Computed values

## Sb in place of Si at the coincident-lattice interface between the Si-terminated (111) face of CoSi2 and a graphene bilayer, a single solute atom per 1.10 nm², 3:7 in-plane cell ratio, misoriented by 10.9°, graphene strained 0.1%/0.1%
r2SCAN+rVV10 results
remark: not checked against measurements; an idealized interface, with no sites tried inside the graphene
E_FS^seg, bulk CoSi2 substitutional site to CoSi2 fracture surface (negative if bound): -2.30 eV